crystal  system  theory  remark  result
reaction Al(Me-amd)(CH3)2* → Al(Me-amd)(CH3)* + CH3* on Ru(0001)  Me-amd: N,N'-dimethylacetamidinate  harmonic transition-state theory on r2SCAN+rVV10//rev-vdW-DF2  the same calculation in rev-vdW-DF2 missed its lab check on barriers; a bond is so stretched that an adsorbate may be little more than its pieces  log₁₀ of the forward rate constant kf (s⁻¹) at 200 °C 11.4; log₁₀ of the forward rate constant kf (s⁻¹) at 300 °C 11.6; log₁₀ of the forward rate constant kf (s⁻¹) at 400 °C 11.8
MoOBr3(a) → MoOBr2(a) + Br(a) on the Mo(111) facet  -  harmonic transition-state theory on optB88-vdW//rev-vdW-DF2  the same calculation in rev-vdW-DF2 missed its lab check on barriers  log₁₀ of the forward rate constant kf (s⁻¹) at 200 °C 12.1; log₁₀ of the forward rate constant kf (s⁻¹) at 300 °C 12.2; log₁₀ of the forward rate constant kf (s⁻¹) at 400 °C 12.2; log10 of the reverse rate coefficient in s⁻¹ per surface site at 300 °C, for unit coverages of the reacting species -2.8